Computed values

Within WC, neutral antisite Pb on the Br sublattice (next to 3 Pb) in a sheet of CaPb2Br6 (calculated in a cell of 27 atoms) is found to have a net spin moment of the cell of 1 μB and a largest spin moment on one atom of 0.554 μB.